With PBEsol on r2SCAN geometries, we obtain for Rh_i migration in W in Pm-3n (remark: not checked against measurements) a highest saddle-point energy along the Rh diffusion path relative to bulk Rh of 7.02 eV.